Within DFT (PBEsol), CrSn4 (Im-3m) (on the lattice of CrAl4) is found to have an electronic density of states near the Fermi level (within about 0.2 eV) of 0.584 states/eV per atom, a degree of spin polarisation around EF of 21.15 % and a largest on-site spin moment of 1.344 μ_B.

rhombohedral La4Mg3Ga (No. 166) was studied in HSE06 hybrid DFT, where its electronic density of states near the Fermi level (within about 0.2 eV) equals 0.891 states/eV per atom.

Within DFT (PBEsol), rutile IrO2 (+3% uniaxial strain along [001]) is found to have an electronic density of states near the Fermi level (within about 0.2 eV) of 0.475 states/eV per atom, an intraband plasma frequency ωp (isotropic average) of 3.890 eV, a ħω_p,ab of 4.148 eV, a c-axis unscreened plasma energy of 3.315 eV, a ρ × λ (directional average) of 11.99 10⁻¹⁶ Ω m² and an in-plane ρλ product of 10.96 10⁻¹⁶ Ω m².

Within SCAN, TaTi4C5 (I4/m) is found to have an electronic density of states near the Fermi level (within about 0.2 eV) of 0.202 states/eV per atom.

Within PBEsol+SOC, cubic CrMn2Ni (No. 225) (remark: doubtful) is found to have an electronic density of states near the Fermi level (within about 0.2 eV) of 1.115 states/eV per atom, a largest on-site spin moment of 2.412 μ_B and a highest atom-resolved orbital moment mL in absolute value of 0.040 μ_B.

Within DFT (PBEsol), monoclinic Nb3VC2Si2 (No. 6) is found to have an electronic density of states near the Fermi level (within about 0.2 eV) of 0.503 states/eV per atom, a polycrystalline shear modulus in the Voigt-Reuss-Hill approximation of 96.81 GPa, a polycrystalline Young's modulus (Hill) of 249.4 GPa, a Poisson's ratio (Voigt–Reuss–Hill average) of 0.288, a vL (polycrystal) of 7.081 km/s and a transverse elastic wave velocity in the polycrystal of 3.864 km/s.

CaHfSb (P4/nmm) was studied in AM05+SOC, where its electronic density of states near the Fermi level (within about 0.2 eV) equals 0.382 states/eV per atom.

tetragonal WCuIrRh (No. 119) was studied in rMGGAC, where its electronic density of states near the Fermi level (within about 0.2 eV) equals 0.406 states/eV per atom and its average band velocity magnitude at EF equals 6.066 10⁵ m/s.

Within SCAN+rVV10, MnP (Cmcm) is found to have an electronic density of states near the Fermi level (within about 0.2 eV) of 0.632 states/eV per atom and an average band velocity magnitude at EF of 2.044 10⁵ m/s.

Within DFT (PBEsol), tetragonal Ti2Cu3Ga (No. 123) (remark: doubtful) is found to have an electronic density of states near the Fermi level (within about 0.2 eV) of 0.789 states/eV per atom.

Within HSE12, AlPt2Si2 (C2/m) is found to have an electronic density of states near the Fermi level (within about 0.2 eV) of 0.195 states/eV per atom.

Within r2SCAN meta-GGA, tetragonal TiRh2Li (No. 123) is found to have an electronic density of states near the Fermi level (within about 0.2 eV) of 0.399 states/eV per atom, an average band velocity magnitude at EF of 5.907 10⁵ m/s, an intraband plasma frequency ωp (isotropic average) of 5.651 eV, a ħω_p,ab of 5.621 eV, a c-axis unscreened plasma energy of 5.712 eV and a ρ × λ (directional average) of 10.48 10⁻¹⁶ Ω m².

Ni3In (I4/mmm) was studied in HSE06 hybrid DFT, where its electronic density of states near the Fermi level (within about 0.2 eV) equals 0.477 states/eV per atom, its average band velocity magnitude at EF equals 4.907 10⁵ m/s, its polycrystalline shear modulus in the Voigt-Reuss-Hill approximation equals 53.21 GPa, its polycrystalline Young's modulus (Hill) equals 144.2 GPa, its elastic constant C11 equals 228.3 GPa and its elastic constant C12 equals 111.0 GPa.

Within DFT (PBEsol), orthorhombic ErCoZn (No. 74) is found to have an electronic density of states near the Fermi level (within about 0.2 eV) of 2.686 states/eV per atom, a degree of spin polarisation around EF of -79.89 % and a largest on-site spin moment of 2.493 μ_B.

CsCl-type CoSi (-1.5% biaxial strain in the (001) plane) was studied in r2SCAN+SOC, where its electronic density of states near the Fermi level (within about 0.2 eV) equals 0.475 states/eV per atom, its largest on-site spin moment equals 0.866 μ_B and its highest atom-resolved orbital moment mL in absolute value equals 0.015 μ_B.

Within r2SCAN+SOC, tetragonal Sc4CS3 (No. 139) is found to have an electronic density of states near the Fermi level (within about 0.2 eV) of 0.361 states/eV per atom.